Calculated properties

orthorhombic TiZrO₄ (No. 31) by DFT (PBE) → lattice constant a 3.141 Å, lattice constant b 9.540 Å, lattice constant c 4.756 Å, density 4.732 g/cm³, mean distance to the nearest neighbour 2.002 Å, shortest distance from Ti to its first shell of neighbours 1.924 Å [observed: TiZrO4 (orthorhombic, Pbcn): density 5.06 g/cm³]